Simulation summary

We ran r2SCAN on tetragonal Th$_3$Cr$_2$N$_6$ (#139) and found that its net magnetization is 0.00 Bohr magnetons per atom. When CaCu3Ga2Nb2O12 (Pn-3) is calculated with r2SCAN, the net magnetization is 0.00 Bohr magnetons per atom. When orthorhombic ZnCuNi$_{14}$ (#38) is calculated with r2SCAN, the net magnetization is 0.57 Bohr magnetons per atom. When tetragonal Ga$_2$CuY$_2$ (#127) is calculated with r2SCAN, the net magnetization is 0.06 Bohr magnetons per atom. We ran r2SCAN+U on orthorhombic AmCu$_2$La$_3$Ra$_2$O$_{10}$ (#38) and found that its net magnetization is 0.22 Bohr magnetons per atom. We ran r2SCAN on Sc8FeAg2 (C2/m) and found that its net magnetization is 0.00 Bohr magnetons per atom. We ran r2SCAN on cubic Cr$_5$ZnSe$_8$ (#216) and found that its net magnetization is 1.14 Bohr magnetons per atom. We ran r2SCAN on orthorhombic CuFe$_2$Y$_6$ (#71) and found that its net magnetization is 0.00 Bohr magnetons per atom.